| compound | case | functional | remark | result |
|---|---|---|---|---|
| gaseous LaCp2Br | name: bromobis(cyclopentadienyl)lanthanum | binary-encounter-Bethe (BEB) theory on G0W0 levels//ωB97X-D3(BJ) | not checked against measurements | total electron-impact ionization cross section at 70 eV 34.3 Å²; total electron-impact ionization cross section at 100 eV 32.7 Å²; total electron-impact ionization cross section at 200 eV 25.3 Å²; total electron-impact ionization cross section at 500 eV 14.5 Å²; total electron-impact ionization cross section at 1000 eV 8.73 Å² |
| GaN | Mo_i, charge +3, spin 3/2, about Cs symmetry, nucleus: Ga with 4 N at 1.81 to 2.07 Å and 1 Mo at 2.44 Å, 2.44 Å from the atom with the most spin, mean of 2 alike | DD-PBE0 on HSE06 geometries | - | ⁶⁹Ga quadrupole coupling constant -64.7 MHz; spin-up minus spin-down electron count in the atom's Voronoi cell 0.029 electrons |
| monoclinic Ga2O3 | Na_Ga, Ga site with 6 O ligands, mean bond length 2.00 Å, net spin moment 1 μB when the charge is -1 and 0 μB when it is -2 | DD-r²SCAN | such values missed their lab check | full width at half maximum of the emission band at 0 K for electron capture at charge -1 0.58 eV |
| SiH3 adsorbed on Ru/Si-terminated CsCl-type RuSi(110) precovered with 6.2 CO per nm² | slab cell with a surface area of 0.97 nm² | rev-vdW-DF2 | - | q_ads (Bader) 0.12 e; work function shift upon adsorption -0.12 eV; highest harmonic wavenumber of the adsorbate 2112 cm^-1 |